[PBEsol on r2SCAN geometries] Mo_i in amorphous GeO2, +1 charge state, Fermi level at the middle of the gap, averaged over supercells using the most stable site in each (remark: not checked against measurements; a learned potential made the glass): solution energy (against bulk Mo) = -0.73 eV, solution energy (against a free Mo atom) = -7.85 eV
[r²SCAN] diamond (carbon), C-H pair (C_i–H_i), q = -1 (remark: such values missed their lab check): initial-state C 1s binding-energy shift from the perfect crystal (one atom 0.5 Å from the defect's centre) = -4.16 eV, initial-state C 1s binding-energy shift from the perfect crystal (one atom 1.5 Å from the defect's centre) = -5.79 eV, initial-state C 1s binding-energy shift from the perfect crystal (mean over 2 atoms 1.6 Å from the defect's centre) = -1.67 eV, initial-state C 1s binding-energy shift from the perfect crystal (mean over 2 atoms 1.9 Å from the defect's centre) = -0.81 eV, initial-state C 1s binding-energy shift from the perfect crystal (one atom 2.0 Å from the defect's centre, the lower in value of 2 sorts there) = -1.86 eV, initial-state C 1s binding-energy shift from the perfect crystal (one atom 2.0 Å from the defect's centre, the higher in value of 2 sorts there) = -0.51 eV
[harmonic transition-state theory on rev-vdW-DF2] reaction Ti(cyclo[CCHCHCHCH])Cl3* → TiCl3* + cyclo[CCHCHCHCH]* on Si-terminated C54-TiSi2(111) (remark: this method missed its lab check on barriers; the surface itself rearranges): log10 of the backward rate constant in s⁻¹ (300 °C, per site at unit coverages) = 6.3
[HSE06 + Boltzmann transport with a constant mean free path] CaNi2P2 (space group I4/mmm), at the r2SCAN equilibrium geometry (remark: the same calculation in r2SCAN missed its lab check): ordinary weak-field Hall coefficient at 295 K (negative if electron-like) (field along a) = -0.466 ×10⁻¹⁰ m³/C, ordinary weak-field Hall coefficient at 295 K (negative if electron-like) (field along c) = -0.078 ×10⁻¹⁰ m³/C, ordinary weak-field Hall coefficient at 295 K (negative if electron-like) (averaged over directions) = -0.337 ×10⁻¹⁰ m³/C
[HSE06 on r2SCAN geometries] amorphous In-Ga-Zn oxide (In:Ga:Zn = 5:1:3), O atom (bonded to 3 In at 2.06 to 2.13 Å), defect-free, quenched sample 3 (remark: such values missed their lab check; a learned potential made the glass): quadrupole coupling C_Q of ¹⁷O = 5.20 MHz
[r²SCAN] polar orthorhombic (Pca21) Hf0.5Zr0.5O2 with Sb on 18.8% of the cation sites and compensating vacancies on 4.69% of the O sites, stress-free, one quasi-random Hf13Zr13Sb6O61 cell, single domain, axis 1 the long one and 3 along the polarization as counted from fluorite (remark: not checked against measurements): piezoelectric constant d33,f of a clamped film (along c) = -3.67 pm/V
[HSE06 on r2SCAN geometries] amorphous indium gallium zinc oxide with an atomic ratio of In:Ga:Zn = 1:3:2, Zn atom (bonded to 4 O; 3.54 Å from the defect) at an O vacancy (charge 0; the missing O was bonded to 1 In, 1 Ga and 2 Zn; nearest metals Ga at 1.5 Å, Zn at 1.5 Å, Zn at 2.3 Å, In at 2.7 Å and Ga at 3.4 Å) (remark: such values missed their lab check; a learned potential made the glass): quadrupole coupling C_Q of ⁶⁷Zn = 18.8 MHz
[LAK on r2SCAN geometries] amorphous indium gallium zinc oxide with an atomic ratio of In:Ga:Zn = 3:2:1, Zn atom (bonded to 4 O; 3.43 Å from the defect) at an O vacancy holding two H (charge +2; as one H on metal and a hydroxyl; the missing O was bonded to 2 In and 1 Zn; nearest metals In at 1.9 Å, Zn at 2.3 Å, In at 2.6 Å, Ga at 2.9 Å and Ga at 3.3 Å) (remark: such values missed their lab check; a learned potential made the glass): quadrupole coupling C_Q of ⁶⁷Zn = 29.9 MHz
[DD-r2SCAN] beta-silicon nitride, Rh substitutional on Si (Rh_Si), net spin moment: 0 μB for charge -3, 1 μB for charge -4 (remark: one charge is never the lowest (negative U); the spin is unsure; an unsure charge correction; such values missed their lab check): emission width at 0 K (electron capture at charge -3) = 0.50 eV, emission width at 0 K (hole capture at charge -4) = 0.54 eV
[GGA-PBEsol] Al0.67Sc0.33N:Ga (16.7 cat%), layered hexagonal structure with the layers fixed flat, lattice-matched in plane to wurtzite (0001), biaxially strained by +1%, one SQS supercell (Al24Sc16Ga8N48) (remark: not checked against measurements): lattice constant a = 3.306 Å, lattice constant c = 4.503 Å
[B3LYP-D4/C-PCM] intermediate in the aqueous oxidation of the Si-H bond of SiH(GeH3)F-H (a cluster model of SiGe) by HO2⁻, 3 further explicit waters, etchant at 1 mol/L, multistep oxidation; at this point: adduct: Si-H distance (bond to the leaving group) = 1.491 Å, Si-O distance (new bond) = 1.843 Å, angle between the new bond and the bond to the leaving group = 92 degrees
[transition-state theory on r2SCAN+rVV10] amorphous Ta2O5 with 4.7 OH per nm², reaction Si(nPr)(OMe)3 → Si(nPr)(OMe)2* + OMe* (Si(nPr)(OMe)3 = trimethoxy(propyl)silane), 1.27 nm² cell, gas at 10 Pa (remark: this method missed its lab check on sticking probabilities; one patch of a glass that a learned potential made; the slab has a lower form): log10 of the prefactor of the reaction from the adsorbed state in s⁻¹ (250 °C) = 12.4, log10 of the rate constant of the reaction from the adsorbed state in s⁻¹ (250 °C) = 4.5
[r²SCAN] the bcc Mo(110) / 7.8 Cl atoms per nm² / fcc Cu(111) junction, listed from the bottom up, matched at 11:14 surface cells, strained by up to 1.7%, each crystal's close-packed rows turned from the last one's by 4° (remark: this method missed its lab check; an idealized interface): work of separation (at the weakest cut) = 1.10 J/m²
[HSE06 on r2SCAN+rVV10 geometries] freestanding ZrO2 membrane with (011) faces and 5 cation layers, derived from the polar oIII polymorph (Pca2_1), polar c axis, bare surfaces (remark: not checked against measurements; includes the effect of the field from its faces' net charge; it may have no barrier to the lower form; only metastable): excess energy per surface area (mean of both faces, relative to the crystal) = 1.597 J/m², energy relative to the bulk monoclinic (P21/c) phase = 816.7 meV per cation
[r2SCAN molecular dynamics] clean W(100), one impact of a neutral 25 eV He atom, incident along the normal, on a line that passes 1.18 Å from W at the top and 1.37 Å from W 1.5 Å below the top, slab at 0 K (remark: not checked against measurements; one trajectory, not a mean): kinetic energy of the reflected He = 20.98 eV, share of its energy that the reflected He keeps = 83.9 %, exit angle of the reflected He (from the normal) = 24 degrees, scattering angle of the reflected He (from its incident direction) = 156 degrees
[a collision-limit estimate on CCSD(T)//PBE0-D3(BJ)] gas-phase reaction P(CF3)3 → P(CF3)2 + CF3 (remark: not checked against measurements): log10 of an upper bound on the high-pressure rate constant in s⁻¹ (200 °C) = -11.3, log10 of an upper bound on the high-pressure rate constant in s⁻¹ (300 °C) = -5.8, log10 of an upper bound on the high-pressure rate constant in s⁻¹ (400 °C) = -2.0
[DD-PBE0 on r2SCAN geometries] indium interstitial in hydrogenated SiCN glass, 39 at.% hydrogen, midgap Fermi level (remark: not checked against measurements; the glass is a bond-switching model): most stable charge state = 1 e
[LDA] monoclinic Hf0.25Zr0.75O2 (P21/c) alloyed with Ge at 3.12% of the metal sites, cell and ions relaxed to zero stress, single Zr24Hf7GeO64 SQS cell (remark: not checked against measurements): computed band gap (counting any defect levels) = 3.51 eV
[CCSD(T) with measured sublimation enthalpies and rev-vdW-DF2's formation energy of the solid] reaction Rh(CH2CHCH2)3(g) + AlCl3(g) + 3 H2(g) → RhAl(s) + 3 CH3CHCH2(g) + 3 HCl(g): reaction enthalpy at 298 K = -0.95 eV
[HSE06 ΔSCF] amorphous HfO2 on amorphous In2O3, Hf atom (bonded to 5 O at 1.99 to 2.25 Å and 1 N at 2.25 Å; bonded to the added N; 0.6 Å into the amorphous HfO2 from the interface) at an O vacancy with added NH (charge 0; 1.0 Å into the amorphous In2O3 from the interface) in a stack (remark: atoms' shifts narrowly missed their lab check; one small model of the interface; the frozen core made Hf's shifts 21% too large in test molecules): core-level Hf 4f binding-energy shift (relative to the same atom without the defect) = 0.00 eV
[r²SCAN] O-deficient orthorhombic Pca2_1 ZrO2 with uncompensated vacancies on 3.12% of the O sites, (111) film, biaxial misfit strain +2%, Zr32O62 computational cell, one domain, axis 1 longest, P defined relative to fluorite and pointing along axis 3 (remark: not checked against measurements): elastic constant C44 = 78 GPa, elastic constant C55 = 62 GPa, elastic constant C66 = 102 GPa
[PBE0-D3(BJ)//ωB97X-D3(BJ)] gas-phase ion-pair formation e⁻ + P2 → P⁺ + P⁻ + e⁻, parent molecule: diphosphorus (remark: not checked against measurements): thermochemical threshold energy at 0 K = 14.55 eV
[scalar-relativistic r2SCAN] isolated neutral Al–Pb diatomic system, lowest state found, positive when the dipole vector (− to +) points toward Pb: dipole moment (1.2 Å apart) = -0.01 D, dipole moment (1.3 Å apart) = -0.05 D, dipole moment (1.4 Å apart) = -0.10 D, dipole moment (1.5 Å apart) = -0.19 D, dipole moment (1.6 Å apart) = -0.29 D, dipole moment (1.8 Å apart) = -0.50 D
[r2SCAN+rVV10//rev-vdW-DF2] solid Ta(C9H20N3)(NMe2)4 (C9H20N3 has SMILES CCN=C([N-]C(C)(C)C)N(C)C), crystalline molecular solid, P21/c symmetry, primitive-cell Z = 4 (remark: the same calculation in rev-vdW-DF2 missed its lab check on differences between like compounds; melting and decomposition are ignored): log10 of the vapor pressure in Pa (25 °C) = -5.9, log10 of the vapor pressure in Pa (125 °C) = -0.3, log10 of the vapor pressure in Pa (175 °C) = 1.6, log10 of the vapor pressure in Pa (225 °C) = 3.1, sublimation temperature at a vapor pressure of 1 Torr = 464 K
[ωB97M-V//r2SCAN+rVV10] H-covered Ge(001)-2×1, reaction SiCl2(g) + H* → SiHCl2* (insertion in a surface bond) at a surface Ge atom, surface cell area 2.56 nm² (remark: not checked against measurements): activation barrier (from the adsorbed state) = 0.85 eV, transition-state energy (relative to the separated reactants) = 0.27 eV, reverse barrier = 2.28 eV, overall barrier (largest rise from any state to a later one) = 0.85 eV
[RPBE//rev-vdW-DF2] reaction of adsorbed H2 with adsorbed F to form adsorbed HF and adsorbed H on rhodium (111): activation barrier from the separately adsorbed reactants = 0.12 eV
[r2SCAN+rVV10//rev-vdW-DF2] SiCl2F2 adsorbed on Co/Si-terminated CoSi(100) (remark: the same calculation in rev-vdW-DF2 missed its lab check; an adsorbed state has a lower form, perhaps behind a barrier; the slab's lower magnetic state isn't used): adsorption energy (negative if bound) = -0.63 eV, formation energy (against HF(g), SiH4(g), HCl(g) and H2(g)) = -5.05 eV
[rev-vdW-DF2] reaction Co(tmeda)* → Co* + tmeda* on Si-terminated CoSi2(111) precovered with 2.7 Co per nm², 1.12 nm² cell, tmeda: tetramethylethylenediamine (remark: the barrier may be far too high, as the path may not begin at the reactant's lowest pose): Co-N distance in the transition state (breaking bond) = 2.91 Å, magnitude of the transition state's imaginary frequency (rigid slab) = 77 cm-1, net Bader charge on the adsorbate in the transition state = -0.29 e, zero-point correction to the forward barrier = -0.07 eV
[rev-vdW-DF2] the reaction CH3C(CH2)CH3* → CH3C(CH)CH3* + H* on Ir(111) (remark: not checked against measurements): reaction energy (each species adsorbed separately) = -0.24 eV
[r2SCAN+rVV10] monoclinic (P21/c) Hf0.5Zr0.5O2 with Al on 12.5% of the cation sites and compensating vacancies on 3.12% of the O sites, stress-free, one quasi-random Hf14Zr14Al4O62 cell: effective coordination number of O = 3.3, mean bond length of O = 2.090 Å
[GGA-PBEsol] perovskite-phase SrTiO3, (001) film at +1% biaxial strain, space group Ima2, pseudocubic axes a ≤ b (remark: the same calculation in PBEsol on the r2SCAN+rVV10 structure missed its lab check): optical permittivity along a = 5.91, optical permittivity along b = 5.91, optical permittivity along c = 6.18
[r²SCAN] InGaZnO4 (amorphous, low density, 4.75 g/cm³), In atom (bonded to 5 O at 2.03 to 2.21 Å), pristine, quenched model 8 (remark: such values missed their lab check, which had only other elements; a learned potential made the glass): quadrupole coupling C_Q of ¹¹⁵In = -270 MHz, field-gradient asymmetry η = 0.07